scalar-relativistic LDA run on free pair of neutral osmium atoms, lowest electronic state found, head-on collision, by centre-of-mass energy (remark: not checked against measurements; lacks spin-orbit coupling, which matters here) finished: distance of closest approach at 1 eV = 1.658 Å, distance of closest approach at 3 eV = 1.625 Å, distance of closest approach at 10 eV = 1.539 Å, distance of closest approach at 30 eV = 1.404 Å, distance of closest approach at 100 eV = 1.201 Å
scalar-relativistic MP2 run on isolated Na⁰–Sc⁰ atom pair, lowest electronic state found, head-on collision, by centre-of-mass energy (remark: not checked against measurements) finished: distance of closest approach at 1000 eV = 0.4088 Å, distance of closest approach at 3000 eV = 0.2503 Å
r2SCAN run on amorphous indium gallium zinc oxide with an atomic ratio of In:Ga:Zn = 1:1:2, Ga atom (neighbours O at 1.85, 1.86 and 1.86 Å; H at 1.58 Å; nearest metal Zn at 2.89 Å; 1.58 Å from the defect) at interstitial H (charge -1; as H on metal; nearest metals Ga at 1.6 Å, Zn at 2.1 Å, Zn at 3.0 Å, In at 3.2 Å and Zn at 3.3 Å) (remark: such values missed their lab check; a learned potential made the glass; usually not the lowest form at this charge; includes a lasting rearrangement of the glass) finished: ⁷¹Ga QCC (C_Q) = -16.0 MHz, quadrupole asymmetry parameter η = 0.34
ωB97M-V//ωB97X-D3(BJ) run on gaseous ZnCl2(OH2), name: aquadichlorozinc (remark: not checked against measurements) finished: ionization energy without geometry relaxation = 11.03 eV, adiabatic ionization energy (AIE) = 10.40 eV, vertical EA = 0.03 eV, AEA (anion consists of loosely bound fragments) = 1.00 eV, vertical photodetachment energy of the anion (loosely associated fragments) = 2.82 eV